Simulation summary

reaction intermediate along the gas-phase insertion pathway from MoO2I2 and SiF2 to MoO2(SiF2I)I, singlet, both breaking and forming bonds present
functional: r2SCAN-D4//ωB97X-D3(BJ)
remark: not checked against measurements
enthalpy at 298 K relative to the separated reactants: -81.6 kJ/mol